Computed values

Task: estimate the r²SCAN+rVV10 result for a free-standing (100) film of 12 cation layers cut from antipolar orthorhombic (Pbca) ZrO2 (indexed on a 10.1 × 5.3 × 5.1 Å cell, bare) (remark: not checked against measurements).
Answer: surface stress along the cell's 5.08 Å edge (positive if tensile) -2.45 N/m, surface stress perpendicular to the cell's 5.08 Å edge (positive if tensile) 0.55 N/m and magnitude of the shear surface stress along the cell's 5.08 Å edge 0.00 N/m